Tersoff (force field) predicts that Ge7Si in P3m1 (+1% biaxial strain in the (0001) plane) has a softest optical mode frequency at q = 0 (negative if unstable) of 73.21 cm⁻¹.
PET-OMat-S+D3(BJ) (machine-learned potential) gives WMoS₃Te in P3m1, No. 156 ((0001)-plane biaxial strain: +1.5%) a softest optical mode frequency at q = 0 (negative if unstable) of 32.43 cm⁻¹.
DFT (PBE) gives cubic LaAlO₃ a softest optical mode frequency at q = 0 (negative if unstable) of 134.7 cm⁻¹ and an average electronic part of the relative permittivity of 4.811. Measurements on LaAlO3 (phase not stated) find an electronic permittivity of 4.
PBE+D3(BJ) predicts that Na₂S in Fm3̄m, No. 225 has a softest optical mode frequency at q = 0 (negative if unstable) of 198.0 cm⁻¹.